DFT results

formula	case	theory	remark	⁶⁷Zn quadrupole coupling C_Q (eQV_zz/h) [MHz]
amorphous Ga-Zn oxide (Ga:Zn = 1:2)	Zn atom (bonded to 4 O at 1.91 to 2.07 Å), defect-free, quenched sample 3	HSE06 on r2SCAN geometries	such values missed their lab check; a learned potential made the glass; the sign means little, as η is near 1	-25.4
non-crystalline Ga-Zn oxide of metal composition Ga:Zn = 1:5	Zn atom (bonded to 4 O; 3.53 Å from the defect) at an O vacancy holding one H (charge +1; as H on metal; the missing O was bonded to 4 Zn; nearest metals Zn at 1.6 Å, Zn at 2.0 Å, Zn at 2.1 Å, Zn at 2.9 Å and Zn at 3.5 Å)	LAK on r2SCAN geometries	such values missed their lab check; a learned potential made the glass	14.6